DFT results

[PBEsol] AsGa2N (R3m, #160), ε_biax = +1.6% in the (0001) plane: DOS within ~0.2 eV of EF = 0.129 states/eV per atom, total energy per atom referenced to zero strain = 4.945 meV per atom, average in-plane stress (σxx + σyy)/2 (tensile > 0) = 2.855 GPa